DFT results

Crystal  Symmetry  System  Functional  Remark  Result  measured
Pt3Ga  Pm-3m, cubic  cell parameters taken from Pt3Pb  PET-MAD-S 1.6 (machine-learned potential)  without LO-TO splitting  highest-frequency Γ mode without LO–TO splitting 120 cm^-1  -
omega-iron  -  -  HSE  without LO-TO splitting  highest-frequency Γ mode without LO–TO splitting 242 cm^-1  -
In2Al2NP3  Amm2, orthorhombic  (001)-plane biaxial strain: -4.5%  MACE-MPA-0+D3(BJ) (machine-learned potential)  -  mean atomic volume 18.9 Å^3/atom  -
Cs4BeAs2  R-3m, rhombohedral  -  PET-OMat-S (machine-learned potential)  -  bulk modulus K 11 GPa  -
Zn4STe3  I-42m, tetragonal  -  HSE  -  effective mass of electrons 0.14 m_0  -
Sr6N2BiSb  Fm-3m, cubic  -  PET-OMAD-S (machine-learned potential)  -  heat of formation -0.98 eV per atom  -
BaIn2Te2Se2  C2, monoclinic  -  GGA-PBEsol  -  aggregate shear-wave velocity VS 1.642 km/s; Debye temperature ΘD from the average sound velocity 168.9 K  -
Ca4AuGa  P4/mmm, tetragonal  cell parameters taken from Sr4AuGa  HSE  -  calculated E_gap 0.00 eV  -
InAl2P2Bi  I-4m2, tetragonal  cell parameters taken from InAl2P2Sb  GGA-PBEsol  -  calculated direct gap Eg,dir 0.450 eV  -
Pb2As2STe4  R3m, rhombohedral  -  r2SCAN+rVV10  -  crystallographic density Dx 6.871 g/cm³; mean nearest-neighbour distance 2.874 angstrom; length of lattice vector a 4.155 angstrom; lattice constant c 53.68 angstrom; mean bond length between the As site and its 6 nearest neighbours 2.929 angstrom  -
BiSbSSe2  P3m1, trigonal  cell parameters taken from InSbSSe2  r2SCAN+D3(BJ)  without LO-TO splitting  highest-frequency Γ mode without LO–TO splitting 242 cm^-1  -
Ag2In2S3Se  C2, monoclinic  -  HSE  -  mean atomic volume 25.6 Å^3/atom  -
Si  P-62m  -  HISS  -  calculated E_gap 0.00 eV  Si (crystalline, Fd-3m): band gap = 1.1 eV
MoCr7  I4/mmm, tetragonal  -  MACE-MPA-0 (machine-learned potential)  without LO-TO splitting  highest-frequency Γ mode without LO–TO splitting 313 cm^-1  -
GaAl3BAs5  R3m, rhombohedral  -  GFN1-xTB (tight binding)  -  mean atomic volume 20.4 Å^3/atom  -
Ru4CoAl5  P4/mmm, tetragonal  -  PET-OMat-S (machine-learned potential)  -  heat of formation -0.62 eV per atom  -